DFT results

Crystal & Space group & Method & Reflectance at 450 nm [%] & Reflectance at 550 nm [%] & Reflectance at 633 nm [%] & Reflectance at 650 nm [%] \\
\hline
RhIr3Al4 & I4/mmm & r2SCAN meta-GGA & 39 & 44 & 48 & 49 \\
MgPd$_{2}$ & I4/mmm & r2SCAN meta-GGA & 49 & 54 & 59 & 59 \\